First-principles data

1. W(110), with half a layer of O in threefold hollows (2×1), reaction MoO2Cl2 → MoO2Cl* + Cl* at a full inhibitor layer of aniline (bound by aniline → C6H6N* + ½ H2; 3.5 per nm²), less one molecule per cell,, 1.70 nm² cell: r2SCAN+rVV10 (remark: an unconfirmed saddle) reacting Mo-Cl distance at the transition state 2.56 Å, reacting Mo-W distance at the transition state 2.85 Å, reacting Cl-W distance at the transition state 2.73 Å
2. (-111) facet of monoclinic HfO2 bearing 2.3 terminal and 2.3 bridging hydroxyl (OH) groups per square nanometer, reaction O-H* + HfCp(NMe2)3 → O-Hf(C5H5)(NMe2)2* + HNMe2 (HfCp(NMe2)3 = (cyclopentadienyl)tris(dimethylamido)hafnium), 1.31 nm² cell, gas at 10 Pa: transition-state theory on rev-vdW-DF2//r2SCAN+rVV10 (remark: this method missed its lab check on sticking probabilities; a lower path may exist) log10(r_net / s⁻¹) per site at 150 °C, competing reactions neglected 4.1, log10(r_net / s⁻¹) per site at 250 °C, competing reactions neglected 3.9, log10(r_net / s⁻¹) per site at 350 °C, competing reactions neglected 3.0, log10(r_net / s⁻¹) per site at 450 °C, competing reactions neglected 2.1
3. bare ruthenium(0001), reaction HfCp2Cl2 → Hf(C5H5)2Cl* + Cl* (HfCp2Cl2 = dichlorobis(cyclopentadienyl)hafnium) at a full inhibitor layer of acetylacetone (enol) (bound by Hacac → C5H7O2* + ½ H2; 2.5 per nm²), 1.57 nm² cell, gas at 10 Pa: transition-state theory on rev-vdW-DF2//r2SCAN+rVV10 (remark: not checked against measurements; from a constrained structure, not a true saddle; the inhibitors move aside, over an unknown barrier; the top may be a constrained point on the way into the layer; with estimated vibrations) lg(k/s⁻¹) for the reaction starting from the adsorbed state, 250 °C 3.4
4. amorphous SiO2 with 4.1×10¹⁴ OH/cm², reaction O-H* + Mn(iPr-amd)2 → O-Mn(iPr-amd)* + HiPr-amd (Mn(iPr-amd)2 = bis(N,N'-diisopropylacetamidinato)manganese) at a full inhibitor layer of (dimethylamino)trimethylsilane (bound by SiMe3(NMe2) + H* → SiC3H9* + C2H7N; 2.8 per nm²), 1.45 nm² cell, gas at 10 Pa: transition-state theory on r2SCAN+rVV10 (remark: not checked against measurements; a higher saddle may lie on the way; one patch of a glass that a learned potential made; the slab has a lower form; with estimated vibrations) activation energy for reaction out of the adsorbed state from the Arrhenius equation at 250 °C 2.98 eV, log10 of the prefactor of the reaction from the adsorbed state in s⁻¹ at 250 °C 9.3, lg(k/s⁻¹) for the reaction starting from the adsorbed state, 250 °C -19.4, log10 kr (reverse reaction, kr in s⁻¹) at 250 °C 0.9, log10 γ (γ = reaction probability per collision) at 250 °C -32.2